Calculated properties

When the (Mg_Ga–Be_i) defect complex in GaN (charge +1, Cs symmetry, local vibrational mode: the 5th highest of 8, in a phonon gap) is calculated with r2SCAN, the angle of the motion from the c axis (for the defect's Be) is 35 degrees.